[GGA-PBEsol] F8 Fe1 Mg3 (Cmmm, No. 65): maximum local spin moment = 3.651 μB
[SevenNet-0 (machine-learned potential)] Sn3GeO8 (P2), Ga substituting for Sn (site 1 of 3), 1 in 6: substitution energy = 0.99 eV
[GGA-PBE] C1 Ge1 Si2 (P3m1, No. 156), (11-20)-oriented surface, 6.8 Å film (remark: doubtful: it includes the strain energy of another functional's geometry): surface energy γ = 0.26 J m-2
[PBE+D3(BJ)] Hf1 I2 N2 Zr1 (R3m, No. 160): E_f = -1.64 eV/atom
[r²SCAN] LiBa3N (P63/mmc), In substituting for Li, 1 in 6: near-Fermi-level density of states (DOS, window half-width ≈ 0.4 eV) = 0.715 states/eV per atom
[PBEsol+D3] Bi2 O2 Se1 (I4/mmm, No. 139), (1 0 1)-oriented surface, 3.7 Å film (remark: doubtful: it includes the strain energy of another functional's geometry): surface energy γ = 0.81 J m-2
[rVV10] Al1 N1 (P-6m2, No. 187), two-dimensional (2D) nanosheet, 2 layers (remark: doubtful): E_vac − E_CBM = 3.27 eV; vs observed: Al1 N1 (P63mc): electron affinity = 1.9 eV
[HSE06] LaCuOSe (P4/nmm), (100) surface, 8.0 Å film: E_vac − E_CBM = 1.85 eV